Simulation summary

We ran r²SCAN+rVV10 on RbYCuBr5 (C2/c) and found that its field gradient Vzz (Cu) is -1.05 ×10²¹ V/m², its field gradient's asymmetry (Cu) is 0.12, its quadrupole coupling size (Cu) is 5.58 MHz and its highest NQR line (Cu) is 2.80 MHz.